DFT results

With transition-state theory on rev-vdW-DF2//r²SCAN+rVV10, we obtain for (cyclopentadienyl)tris(dimethylamido)zirconium adsorbed on a full inhibitor layer of (dimethylamino)trimethylsilane (bound by SiMe3(NMe2) + H* → SiC3H9* + C2H7N; 2.5 per nm²), less one molecule per cell, on OH-terminated amorphous HfO<sub>2</sub> (6.7 OH nm⁻²) (1.19 nm² cell, gas at 10 Pa) (remark: not checked against measurements; one patch of a glass that a learned potential made; with estimated vibrations) a log10(equilibrium coverage) of the molecularly adsorbed species at 250 °C, as a fraction of sites and with reactions neglected of -6.4.